amorphous multicomponent oxide with In, Ga and Zn cations in a mole ratio of 1:1:2, O atom (bonded to 3 In; 2.72 Å from the defect) at interstitial H (charge -1; as H on metal; nearest metals Zn at 1.7 Å, Zn at 1.8 Å, Zn at 2.8 Å, Zn at 3.0 Å and In at 3.0 Å) / HSE06 on r2SCAN geometries (remark: such values missed their lab check; a learned potential made the glass; usually not the lowest form at this charge) / quadrupole coupling C_Q of ¹⁷O 5.12 MHz
low quartz (SiO2), complex of zirconium on the silicon site and the sodium interstitial, charge 0, spin 1/2, about C1 symmetry, nucleus: O with 2 Si at 1.62 Å, 3.03 Å from the atom with the most spin / HSE06 hybrid DFT (remark: this charge is never the stable one) / net p spin on the atom (in its PAW sphere) 0.002 electrons
amorphous In-Ga-Zn oxide (In:Ga:Zn = 3:2:1), In atom (bonded to 6 O; to 5 O without the defect; 3.84 Å from the defect) at an O vacancy holding one H (charge +1; as H on metal; the missing O was bonded to 1 In and 2 Ga; nearest metals Ga at 1.7 Å, Ga at 2.1 Å, In at 2.5 Å, Ga at 3.0 Å and Zn at 3.6 Å) / r2SCAN meta-GGA (remark: such values missed their lab check, which had only other elements; a learned potential made the glass) / quadrupole coupling C_Q of ¹¹⁵In -133 MHz / field-gradient asymmetry η 0.80
Mg-W co-doped m-ZrO2 (P21/c), 3.12 cat% Mg and 3.12 cat% W, zero pressure, one Zr30MgWO64 SQS / DFT (PBEsol) (remark: not checked against measurements) / energy relative to the polar Pca21 phase -50.5 meV per formula unit
a-In-Ga-O (cation ratio In:Ga = 2:1), O atom (bonded to 2 In and 1 Ga; 3.29 Å from the defect) at an O vacancy holding two H (charge +2; as one H on metal and a hydroxyl; the missing O was bonded to 2 In and 1 Ga; nearest metals Ga at 1.9 Å, In at 2.2 Å, In at 2.2 Å, In at 3.4 Å and In at 3.7 Å) / HSE06 on r2SCAN geometries (remark: such values missed their lab check; a learned potential made the glass) / quadrupole coupling C_Q of ¹⁷O -4.95 MHz
InGaZnO4 [P2/m, #10], complex of nitrogen on the oxygen site and nitrogen on the oxygen site, Ga and Zn ordered in rows, charge +2, spin 1, on the O site with 2 Ga and 2 Zn at a mean 1.99 Å and the O site with 3 In and 1 Zn at a mean 2.12 Å, about C1 symmetry, nucleus: O with 2 Ga at 1.90 to 1.96 Å and 2 Zn at 2.02 to 2.10 Å, 3.64 Å from the atom with the most spin / r2SCAN on HSE06 geometries (remark: the ground state is unsure) / quadrupole coupling eQVzz/h of ¹⁷O 3.40 MHz / net spin on the atom (in its Voronoi cell) 0.017 electrons
surface reaction Hf(NH3)I4(ads) → Hf(NH2)(HI)I3(ads) on HfN(100) with Hf/N termination / rev-vdW-DF2 (remark: this method missed its lab check) / activation barrier from the adsorbed reactant 1.54 eV
reaction Ni(CH2CHCH)(Cp)* → Ni(Cp)* + CH2CHCH* on Ni/Si-terminated NiSi(010) (axes b < a < c) / harmonic transition-state theory on rev-vdW-DF2 (remark: this method missed its lab check on barriers; an adsorbate's ring lies on the surface, and has nearly left its metal) / log10 of the forward rate constant in s⁻¹ (200 °C) 6.8 / log10 of the forward rate constant in s⁻¹ (300 °C) 7.9 / log10 of the forward rate constant in s⁻¹ (400 °C) 8.7